DFT results

baddeleyite-type HfO2, Ag(Hf) defect, total magnetization (μB): 1 for q = -2, 0 for q = -3
functional: DD-r2SCAN
remark: the host also self-traps holes; such values missed their lab check
vertical photoluminescence energy for hole capture at charge -3: 2.27 eV
E_abs for hole photoemission to the valence band from q = -2 (vertical): 4.72 eV